DFT results

## MgCl2, sheet
HSE06@PBE results
electron affinity χ: 1.7 eV

## WMoSe₄, two-dimensional (2D) nanosheet
DFT (PBEsol) results
electron affinity χ: 3.7 eV

## SnPtS4, sheet, +3% uniaxial strain along a shortest lattice vector, other dimensions held
r2SCAN meta-GGA results
electron affinity χ: 5.0 eV

## CdCl2, sheet
SCAN results
electron affinity χ: 3.8 eV

## Ga₂SeS, two-dimensional (2D) nanosheet, +1% uniaxial strain along the shortest lattice vector
PW91 results
remark: doubtful
electron affinity χ: 4.0 eV

## GeBi₂Te₄, two-dimensional (2D) nanosheet
PW91 results
remark: doubtful
electron affinity χ: 4.2 eV

## BiSbTe₃, two-dimensional (2D) nanosheet, in-plane strain: -0.5%, biaxial
PBEsol+D3(BJ) results
electron affinity χ: 4.1 eV

## GeSSe, two-dimensional (2D) nanosheet
optB88-vdW results
remark: doubtful
electron affinity χ: 6.0 eV

## Ge₂SeTe, two-dimensional (2D) nanosheet, -2% in-plane uniaxial strain perpendicular to the shortest lattice vector
rev-vdW-DF2 results
electron affinity χ: 3.9 eV

## WSe₂, two-dimensional (2D) nanosheet
HSE06@PBE results
electron affinity χ: 3.2 eV

## In₈Te₄Se₃S, two-dimensional (2D) nanosheet, in-plane strain: +1.5%, biaxial
PBE0@PBE results
remark: doubtful
electron affinity χ: 3.7 eV

## InS, two-dimensional (2D) nanosheet
DFT (PBEsol) results
electron affinity χ: 4.5 eV